First-principles data

LAK + Landauer transport run on substitutional P on Ni sites at the Σ3 (111)[1-10] STGB in CsCl-structured NiAl, areal solute density 7.04 atoms/nm² (remark: the same calculation in r2SCAN missed its lab check on pure metals' clean boundaries; the solute changed the boundary's structure; may not be converged) finished: RA_doped − RA_clean = 0.359 fΩ m², ASR (area-specific resistance) = 1.08 fΩ m², R̄ = 53.7 %, Landauer conductance per unit cross-sectional area = 0.4983 ×10¹⁵ S/m²
PBEsol + Landauer transport run on Mn solutes at the symmetric Σ11 (113)[1-10] tilt boundary in fcc Rh, substituted for Rh, areal solute concentration 8.35 atoms/nm² (remark: the same calculation in r2SCAN missed its lab check on pure metals' clean boundaries; what a magnetic solute adds depends strongly on the functional; may not be converged) finished: RA_doped − RA_clean = 0.235 fΩ m², ASR (area-specific resistance) = 0.437 fΩ m², R̄ = 50.6 %, Landauer conductance per unit cross-sectional area = 1.159 ×10¹⁵ S/m²
PBEsol + Landauer transport run on H at the Σ13 (510)[001] symmetric tilt grain boundary in bcc Mo, interstitial, 1.32 solute atoms per nm² (remark: the same calculation in r2SCAN missed its lab check on pure metals' clean boundaries; may not be converged) finished: RA_doped − RA_clean = -0.029 fΩ m², ASR (area-specific resistance) = 0.531 fΩ m², R̄ = 40.3 %, Landauer conductance per unit cross-sectional area = 0.7589 ×10¹⁵ S/m²
LAK + Landauer transport run on Al in fcc Cu (at the Σ7 (321)[-111] STGB), substituted for Cu, areal solute concentration 4.18 atoms/nm² (remark: the same calculation in r2SCAN missed its lab check on pure metals' clean boundaries; may not be converged) finished: RA_doped − RA_clean = 0.060 fΩ m², ASR (area-specific resistance) = 0.222 fΩ m², R̄ = 20.2 %, Landauer conductance per unit cross-sectional area = 0.9111 ×10¹⁵ S/m²